compound	space group	functional	result
monoclinic Rb3VO3S	#11	r2SCAN shifted to the HSE06 gap	refractive index for 589 nm light polarised parallel to the b-axis 1.82; index of refraction at 589 nm for light polarized 49° from the c-axis 1.83; refractive index at 589 nm in a direction 37° from the a axis 1.92
hexagonal KTi3Bi5	#191	r2SCAN+rVV10	g(EF) 0.50 per eV per atom
orthorhombic LaYPt2	#38	r2SCAN meta-GGA	bulk modulus B 99 GPa
trigonal Zr2CoCuGe2	#156	r2SCAN meta-GGA	zz component of the Co electric-field-gradient tensor in its principal axis system 1.13 ×10²¹ V/m²; asymmetry parameter of the electric field gradient at Co 0.00; absolute value of the nuclear quadrupole coupling constant of cobalt 11.5 MHz; highest pure quadrupole resonance frequency of cobalt 2.46 MHz; zz component of the Cu electric-field-gradient tensor in its principal axis system 1.70 ×10²¹ V/m²; asymmetry parameter of the electric field gradient at Cu 0.00
triclinic LiSrP3O9	#2	r2SCAN meta-GGA	modulus of rigidity 31.6 GPa; Young's modulus (Y) 78.3 GPa; Poisson coefficient 0.24; density 3.14 g/cm3; B 43.6 GPa; universal anisotropy index A^U 1.7
tetragonal La2Pd4GaGe3	#115	r2SCAN meta-GGA	formation energy from the elements -0.90 eV/atom
tetragonal Pt2TiAl	#139	r2SCAN meta-GGA	formation energy from the elements -1.02 eV/atom
tetragonal ScMg4Pd5	#123	r2SCAN meta-GGA	plasma energy 5.69 eV; root-mean-square Fermi velocity 6.82 ×10⁵ m/s; ρ0λ product 11.6 ×10⁻¹⁶ Ω m²; min. plasma freq. 4.96 eV; largest principal value of ωp 6.03 eV; ρλ product along the best axis 11.2 ×10⁻¹⁶ Ω m²